Simulation summary

Q: What does r2SCAN give for P on O's site in bixbyite In2O3 (Ia-3) (net spin 1 μB at charge +4 and 0 μB at charge +3) (remark: it has rearranged away from the named sites; one charge is never the lowest (negative U); such energies were too low in their lab check)?
A: The E_em for electron capture at q = +4 (vertical, if radiative) is 0.33 eV.